DFT results

titanium disilicide (TiSi2) (Cmcm, No. 63), Be solute, element-rich limits at μ_i = μ_i(pure element) or where a vacancy formation energy reaches zero, other compounds neglected by r²SCAN (remark: not checked against measurements) -> Ti-rich equilibrium activation enthalpy of interstitial diffusion, with its most stable site as the zero of energy 4.87 eV, Si-rich equilibrium activation enthalpy of interstitial diffusion, with its most stable site as the zero of energy 4.16 eV
HfB2 (P6/mmm), dissolved Cr, rich limits set by the pure elements or spontaneous vacancies, ignoring other compounds by optB86b-vdW on r2SCAN geometries (remark: not checked against measurements; may not be converged with the cell's size; this route is in doubt) -> Hf-rich equilibrium activation enthalpy of interstitial diffusion, with its most stable site as the zero of energy 8.00 eV, B-rich equilibrium activation enthalpy of interstitial diffusion, with its most stable site as the zero of energy 11.13 eV
tantalum disilicide (TaSi2) (P6222, No. 180), Nb solute, element-rich limits at μ_i = μ_i(pure element) or where a vacancy formation energy reaches zero, other compounds neglected by r²SCAN (remark: not checked against measurements) -> Ta-rich equilibrium activation enthalpy of interstitial diffusion, with its most stable site as the zero of energy 6.68 eV, Si-rich equilibrium activation enthalpy of interstitial diffusion, with its most stable site as the zero of energy 8.05 eV
tantalum nitride (TaN) (P-62m, No. 189), In solute, element-rich limits at μ_i = μ_i(pure element) or where a vacancy formation energy reaches zero, other compounds neglected by r²SCAN (remark: not checked against measurements; may not be converged with the cell's size; this route is in doubt) -> Ta-rich equilibrium activation enthalpy of interstitial diffusion, with its most stable site as the zero of energy 10.81 eV, N-rich equilibrium activation enthalpy of interstitial diffusion, with its most stable site as the zero of energy 13.51 eV
HfN (Fm-3m), dissolved Cd, rich limits set by the pure elements or spontaneous vacancies, ignoring other compounds by optB86b-vdW on r2SCAN geometries (remark: not checked against measurements) -> Hf-rich equilibrium activation enthalpy of interstitial diffusion, with its most stable site as the zero of energy 10.51 eV, N-rich equilibrium activation enthalpy of interstitial diffusion, with its most stable site as the zero of energy 12.17 eV
TiSi (Pnma), dissolved Ir, rich limits set by the pure elements or spontaneous vacancies, ignoring other compounds by PBEsol on r2SCAN geometries (remark: not checked against measurements) -> Ti-rich equilibrium activation enthalpy of interstitial diffusion, with its most stable site as the zero of energy 5.47 eV, Si-rich equilibrium activation enthalpy of interstitial diffusion, with its most stable site as the zero of energy 4.74 eV
nickel monosilicide (NiSi) (Pnma, No. 62), Cd solute, element-rich limits at μ_i = μ_i(pure element) or where a vacancy formation energy reaches zero, other compounds neglected by PBEsol on r2SCAN geometries (remark: not checked against measurements) -> Ni-rich equilibrium activation enthalpy of interstitial diffusion, with its most stable site as the zero of energy 5.12 eV, Si-rich equilibrium activation enthalpy of interstitial diffusion, with its most stable site as the zero of energy 3.94 eV
molybdenum phosphide (MoP) (P-6m2, No. 187), Ta solute, element-rich limits at μ_i = μ_i(pure element) or where a vacancy formation energy reaches zero, other compounds neglected by optB86b-vdW on r2SCAN geometries (remark: not checked against measurements) -> Mo-rich equilibrium activation enthalpy of interstitial diffusion, with its most stable site as the zero of energy 8.48 eV, P-rich equilibrium activation enthalpy of interstitial diffusion, with its most stable site as the zero of energy 9.85 eV
zirconium disilicide (ZrSi2) (Cmcm, No. 63), Na solute, element-rich limits at μ_i = μ_i(pure element) or where a vacancy formation energy reaches zero, other compounds neglected by RPBE on r2SCAN geometries (remark: not checked against measurements) -> Zr-rich equilibrium activation enthalpy of interstitial diffusion, with its most stable site as the zero of energy 4.32 eV, Si-rich equilibrium activation enthalpy of interstitial diffusion, with its most stable site as the zero of energy 3.93 eV
dititanium nitride (Ti2N) (P42/mnm, No. 136), Ga solute, element-rich limits at μ_i = μ_i(pure element) or where a vacancy formation energy reaches zero, other compounds neglected by optB86b-vdW on r2SCAN geometries (remark: not checked against measurements) -> Ti-rich equilibrium activation enthalpy of interstitial diffusion, with its most stable site as the zero of energy 1.19 eV, N-rich equilibrium activation enthalpy of interstitial diffusion, with its most stable site as the zero of energy 2.80 eV
tantalum (Ta) (P42/mnm, No. 136), Rh solute by r²SCAN (remark: this method missed its lab check) -> Q_int (equilibrium, from the most stable site) 4.45 eV
molybdenum mononitride (MoN) (Pnma, No. 62), Re solute, element-rich limits at μ_i = μ_i(pure element) or where a vacancy formation energy reaches zero, other compounds neglected by PBEsol on r2SCAN geometries (remark: not checked against measurements; the perfect host can distort, which makes this less sure; this route is in doubt) -> Mo-rich equilibrium activation enthalpy of interstitial diffusion, with its most stable site as the zero of energy 10.54 eV, N-rich equilibrium activation enthalpy of interstitial diffusion, with its most stable site as the zero of energy 11.61 eV
trimolybdenum silicide (Mo3Si) (Pm-3n, No. 223), Sb solute, element-rich limits at μ_i = μ_i(pure element) or where a vacancy formation energy reaches zero, other compounds neglected by optB86b-vdW on r2SCAN geometries (remark: not checked against measurements) -> Mo-rich equilibrium activation enthalpy of interstitial diffusion, with its most stable site as the zero of energy 9.76 eV, Si-rich equilibrium activation enthalpy of interstitial diffusion, with its most stable site as the zero of energy 8.54 eV
dimolybdenum carbide (Mo2C) (Pbcn, No. 60), Ga solute, element-rich limits at μ_i = μ_i(pure element) or where a vacancy formation energy reaches zero, other compounds neglected by RPBE on r2SCAN geometries (remark: not checked against measurements) -> Mo-rich equilibrium activation enthalpy of interstitial diffusion, with its most stable site as the zero of energy 4.09 eV, C-rich equilibrium activation enthalpy of interstitial diffusion, with its most stable site as the zero of energy 4.36 eV
tantalum hemicarbide (Ta2C) (P-3m1, No. 164), Mg solute, element-rich limits at μ_i = μ_i(pure element) or where a vacancy formation energy reaches zero, other compounds neglected by RPBE on r2SCAN geometries (remark: not checked against measurements) -> Ta-rich equilibrium activation enthalpy of interstitial diffusion, with its most stable site as the zero of energy 7.81 eV, C-rich equilibrium activation enthalpy of interstitial diffusion, with its most stable site as the zero of energy 8.80 eV
ruthenium monosilicide (RuSi) (Pm-3m, No. 221), Pd solute, element-rich limits at μ_i = μ_i(pure element) or where a vacancy formation energy reaches zero, other compounds neglected by optB86b-vdW on r2SCAN geometries (remark: not checked against measurements) -> Ru-rich equilibrium activation enthalpy of interstitial diffusion, with its most stable site as the zero of energy 6.60 eV, Si-rich equilibrium activation enthalpy of interstitial diffusion, with its most stable site as the zero of energy 7.20 eV
MoC (P-6m2), dissolved W, rich limits set by the pure elements or spontaneous vacancies, ignoring other compounds by optB86b-vdW on r2SCAN geometries (remark: not checked against measurements) -> Mo-rich equilibrium activation enthalpy of interstitial diffusion, with its most stable site as the zero of energy 12.51 eV, C-rich equilibrium activation enthalpy of interstitial diffusion, with its most stable site as the zero of energy 12.96 eV
vanadium nitride (VN) (P-6m2, No. 187), In solute, element-rich limits at μ_i = μ_i(pure element) or where a vacancy formation energy reaches zero, other compounds neglected by PBEsol on r2SCAN geometries (remark: not checked against measurements; a structure wasn't relaxed in its final electronic state) -> V-rich equilibrium activation enthalpy of interstitial diffusion, with its most stable site as the zero of energy 10.96 eV, N-rich equilibrium activation enthalpy of interstitial diffusion, with its most stable site as the zero of energy 13.72 eV
divanadium nitride (V2N) (P-31m, No. 162), Be solute, element-rich limits at μ_i = μ_i(pure element) or where a vacancy formation energy reaches zero, other compounds neglected by PBEsol on r2SCAN geometries (remark: not checked against measurements) -> V-rich equilibrium activation enthalpy of interstitial diffusion, with its most stable site as the zero of energy 2.72 eV, N-rich equilibrium activation enthalpy of interstitial diffusion, with its most stable site as the zero of energy 4.19 eV
hafnium carbide (HfC) (Fm-3m, No. 225), Cr solute, element-rich limits at μ_i = μ_i(pure element) or where a vacancy formation energy reaches zero, other compounds neglected by PBEsol on r2SCAN geometries (remark: not checked against measurements) -> Hf-rich equilibrium activation enthalpy of interstitial diffusion, with its most stable site as the zero of energy 5.57 eV, C-rich equilibrium activation enthalpy of interstitial diffusion, with its most stable site as the zero of energy 6.78 eV
niobium disilicide (NbSi2) (P6222, No. 180), Ag solute, element-rich limits at μ_i = μ_i(pure element) or where a vacancy formation energy reaches zero, other compounds neglected by optB86b-vdW on r2SCAN geometries (remark: not checked against measurements) -> Nb-rich equilibrium activation enthalpy of interstitial diffusion, with its most stable site as the zero of energy 4.21 eV, Si-rich equilibrium activation enthalpy of interstitial diffusion, with its most stable site as the zero of energy 3.41 eV
NiSi2 (Fm-3m), dissolved Be, rich limits set by the pure elements or spontaneous vacancies, ignoring other compounds by RPBE on r2SCAN geometries (remark: not checked against measurements) -> Ni-rich equilibrium activation enthalpy of interstitial diffusion, with its most stable site as the zero of energy 3.99 eV, Si-rich equilibrium activation enthalpy of interstitial diffusion, with its most stable site as the zero of energy 3.52 eV
trinickel silicide (Ni3Si) (Pm-3m, No. 221), Re solute, element-rich limits at μ_i = μ_i(pure element) or where a vacancy formation energy reaches zero, other compounds neglected by r²SCAN (remark: not checked against measurements) -> Ni-rich equilibrium activation enthalpy of interstitial diffusion, with its most stable site as the zero of energy 5.81 eV, Si-rich equilibrium activation enthalpy of interstitial diffusion, with its most stable site as the zero of energy 5.40 eV
tungsten mononitride (WN) (Pm-3m, No. 221), Pt solute, element-rich limits at μ_i = μ_i(pure element) or where a vacancy formation energy reaches zero, other compounds neglected by RPBE on r2SCAN geometries (remark: not checked against measurements) -> W-rich equilibrium activation enthalpy of interstitial diffusion, with its most stable site as the zero of energy 4.64 eV, N-rich equilibrium activation enthalpy of interstitial diffusion, with its most stable site as the zero of energy 5.11 eV
ditungsten carbide (W2C) (P-31m, No. 162), Re solute, element-rich limits at μ_i = μ_i(pure element) or where a vacancy formation energy reaches zero, other compounds neglected by r²SCAN (remark: not checked against measurements) -> W-rich equilibrium activation enthalpy of interstitial diffusion, with its most stable site as the zero of energy 6.25 eV, C-rich equilibrium activation enthalpy of interstitial diffusion, with its most stable site as the zero of energy 6.29 eV